- PbSnSSe in R3m, (11-20) slab, 8.5 Å film: HSE06 hybrid DFT ionization potential 4.88 eV
- MgSiAs2 in P3m1, (11-20) slab, 8.0 Å film: DFT (PBEsol) ionization potential 4.93 eV